First-principles data

ScAsS2 (P1) by PET-MAD-S 1.6+D3(BJ) (machine-learned potential) → formation energy -1.4 eV per atom
Ti4InGeN2 (P-6m2) by r2SCAN+D3(BJ)-ATM → formation energy -1.3 eV per atom
SnLa₂Se₄ (C2/m) by optB88-vdW → formation energy -1.5 eV per atom
W₂Si (I4/mcm) by r2SCAN+SOC → formation energy -0.1 eV per atom
ZrNb₄S₉Te (P3m1) by DFT (LDA) (remark: doubtful: it includes the strain energy of another functional's geometry) → formation energy -1.2 eV per atom
MgHfZn4 (P6/mmm) by DFT (r2SCAN) → formation energy -0.2 eV per atom
In₂Se (P-3m1) by MS2 (remark: doubtful: it includes the strain energy of another functional's geometry) → formation energy -0.3 eV per atom
Pt₂NbS₂Se₄ (P3m1) by rVV10 → formation energy -0.5 eV per atom